The reaction O-Zr(NEtMe)3* + NH3 → O-Zr(NH2)(NEtMe)2* + HNEtMe (co-reactant's ligand exchange; following O-H* + Zr(NEtMe)4 → O-Zr(NEtMe)3* + HNEtMe; the grafted Zr is bonded to one O and one OH of the surface) on α-cristobalite SiO2(101) with 4.9 single silanols per nm² (1.63 nm² cell) was studied in HSE06-D3(BJ)//r2SCAN+rVV10 (remark: not checked against measurements), where its E_ads of the unreacted molecule (negative = bound) equals -0.76 eV, its reaction energy from separated reactants to separated products equals 0.45 eV, its reaction energy from separated reactants to separated products, best site found equals -0.06 eV, its product-complex energy relative to the separated reactants (products adsorbed, not yet desorbed) equals -0.30 eV and its ΔE_des of the gaseous product equals 0.76 eV. A complex of a substitutional F impurity at the O site and a H interstitial defect in monoclinic hafnium oxide (space group P21/c, #14) (charge +1, spin 1/2, on the O site with 3 Hf at a mean 2.08 Å, about C1 symmetry, nucleus: H with 1 O at 0.98 Å and 1 Hf at 2.34 Å, part of the defect, 2.34 Å from the atom with the most spin) was studied in HSE (remark: this charge is never the stable one), where its isotropic ¹H HFCC a_iso equals 6.11 MHz, its ¹H dipolar hyperfine coupling T (A∥ = a_iso + 2T) equals 2.12 MHz, its ∫(ρ↑ − ρ↓) dV over the atom's Voronoi cell equals 0.011 electrons and its integrated s spin density inside the atomic PAW sphere equals 0.001 electrons. A Zn atom (bonded to 4 O; 3.96 Å from the defect) at an O vacancy holding one H (charge -1; as H on metal; the missing O was bonded to 2 In, 1 Ga and 1 Zn; nearest metals Zn at 1.7 Å, Ga at 1.7 Å, In at 2.0 Å, In at 2.3 Å and Zn at 3.2 Å) in non-crystalline InGaZnO4 formed by cooling at 3 kelvin per picosecond was studied in LAK on r2SCAN geometries (remark: such values missed their lab check; a learned potential made the glass; it may ionize in a larger cell; metals trap two of the electrons, and in HSE06 such forms are almost never as stable as charge +1), where its ⁶⁷Zn C_Q equals -20.9 MHz. Within harmonic transition-state theory on rev-vdW-DF2, Zn(C2H5)2F(ads) → Zn(C2H5)2(ads) + F(ads) on the Ru(0001) surface (remark: this method missed its lab check on barriers; only an estimate, as no saddle converged; a reactant or product has no intact minimum; further bonds break past the saddle) is found to have a log10(k_1/s⁻¹), forward step, T = 200 °C of 11.6, a log10(k_1/s⁻¹), forward step, T = 300 °C of 12.0 and a log10(k_1/s⁻¹), forward step, T = 400 °C of 12.3. Within GGA-PBEsol, the band of the antisymmetric N-H stretch of weakly hydrogen-bonded NH2 bonded to Si (one mode per cell) at the reacting site after the step N-H* + MoO2Cl2 → N-MoO2Cl* + HCl on Si(100)-2×1 saturated with one NH2 and one H per dimer (NH2 groups aligned on one side of the row) (in-plane cell area of 1.2 nm²) (remark: the product may have lower forms) is found to have an average bond length for the stretching mode of 1.020 angstrom. Within RPBE on rescaled rev-vdW-DF2 geometries, Ag in place of one Mo atom 2.1 Å below the Mo(110) surface (remark: the same calculation in rev-vdW-DF2 missed its lab check on pure metals) is found to have a formation energy of substitutional Ag on the Mo site (referenced to the elemental solids) of 2.04 eV and a segregation energy ΔE_seg referenced to a like site 4.4 Å beneath the surface (negative values favour this site) of 0.10 eV. a pair of neutral Br and Cd atoms in vacuum (lowest state found, E(AB) − E(A) − E(B)) was studied in scalar-relativistic Hartree-Fock (remark: not checked against measurements), where its interatomic potential at 0.7 Å equals 832.2 eV, its interatomic potential at 0.8 Å equals 513.1 eV, its interatomic potential at 0.9 Å equals 314.3 eV, its interatomic potential at 1 Å equals 194.3 eV, its interatomic potential at 1.1 Å equals 122.9 eV and its interatomic potential at 1.2 Å equals 79.60 eV.